CsCrCl3 (P63/mmc): theory against experiment

Lattice constant a: calculated: PBEsol 7.124 Å | lab: 7.257 Å (α, single crystal, X-ray diffraction)
Lattice constant c: calculated: PBEsol 6.03 Å | lab: 6.228 Å (hexagonal, CsNiCl3 type); 6.238 Å (α, single crystal, X-ray diffraction)